Compound, Symmetry, Case, Theory, Remark, Result
Rb2Nb5O8, P4/mmm, face: (0 0 1), r2SCAN meta-GGA, -, (001) surface energy (lowest-energy termination) 0.00 J/m²; (001) work function for the energetically most favorable termination 1.15 eV
Y2MgBe2Si2O10, P21, -, HSE06 hybrid DFT, -, calculated minimum direct band gap 6.38 eV
CsNaMnAs2O6, P21, -, r2SCAN+U, -, energy change from FM to the most stable non-FM ordering -3 meV per magnetic atom
Be2GaPN4, Pmn21, -, r2SCAN meta-GGA, -, calculated minimum direct band gap 5.42 eV
Sr16Co7AuMo8O48, P-1, -, r2SCAN+U, -, ρ 5.86 g/cm^3; energy above the lowest-energy combination of other phases 33 meV/atom
Bi2Se2S, Pnma, -, vdW-DF-cx, -, ρ 7.59 g/cm^3; energy above the lowest-energy combination of other phases 17 meV/atom
RbSr7Cu4(AsO4)7(SO4), Pm, -, r2SCAN+U, -, ρ 4.14 g/cm^3
Zn9P2Se6, Imm2, -, r2SCAN+rVV10, -, ρ 5.18 g/cm^3; energy above the lowest-energy combination of other phases 47 meV/atom; atomisation energy per atom 2.88 eV atom⁻¹
Zr3Cu2P4, R-3m, -, r2SCAN meta-GGA, -, formation energy from the elements -1.10 eV atom⁻¹
Ta2Ge3, I4/mmm, -, r2SCAN meta-GGA, -, shear modulus of elasticity 37 GPa; modulus of elasticity in tension 103 GPa
ErGaO3, P63cm, -, r2SCAN meta-GGA, -, volume per atom 12.0 Å³/atom
BaPbSe2, C2/c, K_Ba defect, "r2SCAN, against HSE06's band edges", -, "acceptor level above the VBM 0.20 eV; min(ET − EV, EC − ET) for the deepest defect level 0.20 eV; defect PL peak position 1.60 eV; defect capture barrier Eb (classical) 1.48 eV"
GdHf7O15F, P1, -, r2SCAN meta-GGA, the magnetic order is undecided, largest atom-resolved magnetic moment 6.82 μ_B; magnetization 0.28 T; energy change from FM to the most stable non-FM ordering 0.0 meV per magnetic atom
WNiPd, Pmmn, "(031) surface, no spin", r2SCAN meta-GGA, -, γ_surf 2.55 J/m²
Lu2TiTa2Si4, P41, -, r2SCAN meta-GGA, -, volume per atom 17.1 Å³/atom
ordered Mg0.5Zn0.5Te, I-42d, -, HSE06 hybrid DFT, -, calculated minimum direct band gap 2.79 eV